* a-SiO2 with an OH site density of 4.1 sites/nm², reaction Ru(C6H6)(chd) → Ru(C6H6)* + chd (Ru(C6H6)(chd) = (benzene)(1,3-cyclohexadiene)ruthenium) at a full inhibitor layer of (dimethylamino)trimethylsilane (bound by SiMe3(NMe2) + H* → SiC3H9* + C2H7N; 2.8 per nm²), at a gas pressure of 10 Pa, in a 1.45 nm² simulation cell: transition-state theory on r2SCAN+rVV10 (remark: not checked against measurements; a higher saddle may lie on the way; a spectator ligand has slipped on or left its metal; from a constrained structure, not a true saddle; one patch of a glass that a learned potential made; the constraint may raise the top; the slab has a lower form; the true top may be higher; with estimated vibrations) log10 of the net rate per site in s⁻¹, ignoring competing reactions (150 °C) -48.1, log10 of the net rate per site in s⁻¹, ignoring competing reactions (250 °C) -39.1, log10 of the net rate per site in s⁻¹, ignoring competing reactions (350 °C) -33.0
* amorphous HfO2 with 6.7 OH per nm², reaction O-H* + Hf(MeCp)2Me(OMe) → O-Hf(MeCp)2Me* + MeOH (Hf(MeCp)2Me(OMe) = methoxo(methyl)bis(methylcyclopentadienyl)hafnium) at a full inhibitor layer of bis(dimethylamino)dimethylsilane (bound by SiMe2(NMe2)2 + H* → SiC4H12N* + C2H7N; 1.7 per nm²), 1.19 nm² cell, gas at 10 Pa: transition-state theory on HSE06-D3(BJ)//r2SCAN+rVV10 (remark: not checked against measurements; a product has no bond to the surface, and might desorb; a surface atom is drawn up, over an unknown barrier; from a constrained structure, not a true saddle; one patch of a glass that a learned potential made; with estimated vibrations) log10 of the net rate per site in s⁻¹, ignoring competing reactions (150 °C) -18.2, log10 of the net rate per site in s⁻¹, ignoring competing reactions (250 °C) -15.5, log10 of the net rate per site in s⁻¹, ignoring competing reactions (350 °C) -13.7
* clean (0001) facet of Ru, reaction BuCHCH2 → C6H11* + H* (by C-H scission; BuCHCH2 = 1-hexene), at a gas pressure of 10 Pa, in a 1.01 nm² simulation cell: transition-state theory on rev-vdW-DF2//r2SCAN+rVV10 (remark: this method missed its lab check on sticking probabilities; assumes that the H is carried off) log10 of the net rate per site in s⁻¹, ignoring competing reactions (150 °C) 4.4, log10 of the net rate per site in s⁻¹, ignoring competing reactions (250 °C) 4.4, log10 of the net rate per site in s⁻¹, ignoring competing reactions (350 °C) 4.4, log10 of the net rate per site in s⁻¹, ignoring competing reactions (450 °C) 4.3
* clean (110) facet of W, reaction [C6H5N3]* + Mo(CO)6 → [C6H5N3]Mo(CO)5* + CO at a full inhibitor layer of benzotriazole (bound by benzotriazole → C6H5N3*; 2.0 per nm²), at a gas pressure of 10 Pa, in a 1.48 nm² simulation cell: transition-state theory on optB88-vdW//r2SCAN+rVV10 (remark: not checked against measurements; with estimated vibrations) log10 of the net rate per site in s⁻¹, ignoring competing reactions (150 °C) -9.4, log10 of the net rate per site in s⁻¹, ignoring competing reactions (250 °C) -8.1, log10 of the net rate per site in s⁻¹, ignoring competing reactions (350 °C) -7.2
* bare Cu(111), reaction C6H4N3* + H2 → benzotriazole + H* at a full inhibitor layer of benzotriazole (bound by benzotriazole → C6H4N3* + ½ H2; 4.7 per nm²), 1.48 nm² cell, gas at 10 Pa: transition-state theory on rev-vdW-DF2//r2SCAN+rVV10 (remark: r2SCAN+rVV10 missed its lab check on layers' densities and losses; other bonds change too) log10 of the net rate per site in s⁻¹, ignoring competing reactions (150 °C) -4.2, log10 of the net rate per site in s⁻¹, ignoring competing reactions (250 °C) -2.9, log10 of the net rate per site in s⁻¹, ignoring competing reactions (350 °C) -2.1, log10 of the net rate per site in s⁻¹, ignoring competing reactions (450 °C) -1.4
* amorphous Si2N2O (1.7 NH2/nm², 3.4 OH/nm², 3.4 NH/nm²), reaction O-H* + Ru(tmm)(CO)3 → O-Ru(CO)3(tmm·H)* (Ru(tmm)(CO)3 = tricarbonyl(trimethylenemethane)ruthenium), at a gas pressure of 10 Pa, in a 1.18 nm² simulation cell: transition-state theory on HSE06-D3(BJ)//r2SCAN+rVV10 (remark: r2SCAN+rVV10 missed its lab check on sticking probabilities; its edge-sharing tetrahedra may be unusually reactive; one patch of a glass that a learned potential made; the product can fall back, so it assumes a further step that takes 1 s; the slab has a lower form) log10 of the net rate per site in s⁻¹, ignoring competing reactions (150 °C) -8.9, log10 of the net rate per site in s⁻¹, ignoring competing reactions (250 °C) -9.9, log10 of the net rate per site in s⁻¹, ignoring competing reactions (350 °C) -10.5, log10 of the net rate per site in s⁻¹, ignoring competing reactions (450 °C) -11.0
* clean TiN(100), reaction SiMe2(nBu)(NMe2) → C8H20NSi* + H* (by C-H scission, with the H going to the surface's N; SiMe2(nBu)(NMe2) = butyl(dimethylamino)dimethylsilane), at a gas pressure of 10 Pa, in a 1.16 nm² simulation cell: transition-state theory on rev-vdW-DF2//r2SCAN+rVV10 (remark: this method missed its lab check on sticking probabilities; crowded by its periodic images; the product can fall back, so it assumes a further step that takes 1 s; with estimated vibrations) log10 of the net rate per site in s⁻¹, ignoring competing reactions (150 °C) -12.7, log10 of the net rate per site in s⁻¹, ignoring competing reactions (250 °C) -13.7, log10 of the net rate per site in s⁻¹, ignoring competing reactions (350 °C) -14.3, log10 of the net rate per site in s⁻¹, ignoring competing reactions (450 °C) -14.7
* a-Al2O3 with an OH site density of 7.2 sites/nm², reaction MoCl5 → MoCl4* + Cl* at a full inhibitor layer of hexanethiol (bound by HexSH + OH* → C6H13S* + H2O; 4.5 per nm²), at a gas pressure of 10 Pa, in a 1.11 nm² simulation cell: transition-state theory on HSE06-D3(BJ)//r2SCAN+rVV10 (remark: not checked against measurements; a higher saddle may lie on the way; a surface atom is drawn up, over an unknown barrier; an unconfirmed saddle; its electronic state is in doubt; one patch of a glass that a learned potential made; the product can fall back, so it assumes a further step that takes 1 s; the slab has a lower form; with estimated vibrations) log10 of the net rate per site in s⁻¹, ignoring competing reactions (250 °C) -20.0, log10 of the net rate per site in s⁻¹, ignoring competing reactions (400 °C) -18.7, log10 of the net rate per site in s⁻¹, ignoring competing reactions (550 °C) -17.8
* bare Mo(110), reaction [C2H5S]* + MoCl5 → Cl* + [C2H5S]MoCl4 at a full inhibitor layer of ethanethiol (bound by EtSH → C2H5S* + ½ H2; 5.9 per nm²), 1.54 nm² cell, gas at 10 Pa: transition-state theory on optB88-vdW//r2SCAN+rVV10 (remark: not checked against measurements; each molecule is taken to wait as the bound ion; from a constrained structure, not a true saddle; the adsorbed precursor is ionized, so this holds only at about one per cell; the products lie above the transition state; the top may be a constrained point on the way into the layer; with estimated vibrations) log10 of the net rate per site in s⁻¹, ignoring competing reactions (250 °C) -3.3, log10 of the net rate per site in s⁻¹, ignoring competing reactions (400 °C) 0.2, log10 of the net rate per site in s⁻¹, ignoring competing reactions (550 °C) 2.3
* Si(100)-(2×1), with one OH and one H on each dimer, and every OH on the same side of the row, reaction Si-H* + aniline → Si-NHPh* + H2, 1.18 nm² cell, gas at 10 Pa: transition-state theory on HSE06-D3(BJ)//r2SCAN+rVV10 (remark: r2SCAN+rVV10 missed its lab check on sticking probabilities; with estimated vibrations) log10 of the net rate per site in s⁻¹, ignoring competing reactions (150 °C) -13.0, log10 of the net rate per site in s⁻¹, ignoring competing reactions (250 °C) -10.7, log10 of the net rate per site in s⁻¹, ignoring competing reactions (350 °C) -9.1, log10 of the net rate per site in s⁻¹, ignoring competing reactions (450 °C) -7.9
* a-Si3N4 slab terminated by NH2 (4.3 nm⁻²) and NH (4.3 nm⁻²), reaction [C2H3O2]* + Ti(NMe2)4 → NMe2* + [C2H3O2]Ti(NMe2)3 (Ti(NMe2)4 = tetrakis(dimethylamido)titanium) at a full inhibitor layer of acetic acid (bound by AcOH + NH2* → C2H3O2* + NH3; 4.3 per nm²), at a gas pressure of 10 Pa, in a 1.16 nm² simulation cell: transition-state theory on ωB97M-V//r2SCAN+rVV10 (remark: not checked against measurements; its edge-sharing tetrahedra may be unusually reactive; one patch of a glass that a learned potential made; the slab has a lower form; with estimated vibrations) log10 of the net rate per site in s⁻¹, ignoring competing reactions (150 °C) -27.1, log10 of the net rate per site in s⁻¹, ignoring competing reactions (250 °C) -22.8, log10 of the net rate per site in s⁻¹, ignoring competing reactions (350 °C) -19.9
* amorphous TiO2 with 4.1 OH per nm², reaction [C2H5O]* + Ru(EtCp)2 → EtCp* + [C2H5O]Ru(EtCp) (Ru(EtCp)2 = bis(ethylcyclopentadienyl)ruthenium) at a full inhibitor layer of ethanol (bound by EtOH + OH* → C2H5O* + H2O; 4.1 per nm²), less one molecule per cell,, 1.46 nm² cell, gas at 10 Pa: transition-state theory on r2SCAN+rVV10 (remark: not checked against measurements; from a constrained structure, not a true saddle; one patch of a glass that a learned potential made; the constraint may raise the top; the products lie above the transition state; the separated products may be too high; with estimated vibrations) log10 of the net rate per site in s⁻¹, ignoring competing reactions (150 °C) -26.0, log10 of the net rate per site in s⁻¹, ignoring competing reactions (250 °C) -20.5, log10 of the net rate per site in s⁻¹, ignoring competing reactions (350 °C) -17.2